DFT results

When SrNi2B2C (space group I4/mmm) is calculated with DFT (r2SCAN), the theoretical density is 5.72 g/cm3, the atomization energy per atom is 5.46 eV per atom and the density of states at the Fermi level is 0.315 per eV per atom. When 1T-SnSe2 (space group P-3m1) is calculated with derived from HSE06+D3 and from r²SCAN's bands fitted to HSE06's (with spin-orbit coupling), the theoretical E_gap with SO coupling is 1.07 eV. Experimentally, it has a band gap of 1.0 eV. We ran PET-MAD, harmonic, on a structure that the potential relaxed and DFT didn't on CaAg2Tl (space group Pmma) and found that its frequency of the softest zone-centre optic mode with a machine-learning interatomic potential (negative when imaginary) is 37 cm^-1, its maximum phonon frequency at Γ from a machine-learned interatomic potential (no NAC) is 181 cm^-1, its MLIP-predicted frequency of the softest cell-doubling mode (negative for an unstable mode) is 26 cm^-1, its MLIP minimum phonon frequency ω_min (negative if imaginary, otherwise 0) is 0 cm^-1, its phonon ω_max (MLIP) is 197 cm^-1 and its ⟨ωph⟩ (ML potential) is 97 cm^-1. We ran DD-r²SCANH with spin-orbit coupling on hexagonal CuKTe (space group P63/mmc) and found that its theoretical VBM–CBM gap is 1.9 eV. We ran DFT (r2SCAN) on trigonal Al2Ga3Sc (space group P-3m1) and found that its E_f is -0.3 eV per atom. We ran DFT (r2SCAN) on Sc2RuPd (space group Fm-3m) and found that its resistivity ρ at 300 K is 5 μΩ·cm. When trigonal BrCdSbSr (space group P-3m1) is calculated with a calculation of effective masses (r²SCAN on HSE06+D3's structure, without spin-orbit coupling), the avg. mh* is 0.65 m_e, the electron density-of-states effective mass is 0.39 m_e, the smallest principal value of the conduction-band effective mass tensor is 0.10 m_e, the CB to CB+1 separation ΔE at the CBM k-point is 1.21 eV, the valence-band DOS effective mass is 1.66 m_e and the mh* along the lightest direction is 0.44 m_e. When MgRuAs (space group P4/nmm) is calculated with a learned potential, Reuss's bound at 300 K, on a structure that the potential relaxed and DFT didn't, the Reuss bulk modulus at 300 K from a machine-learning interatomic potential is 111.5 GPa.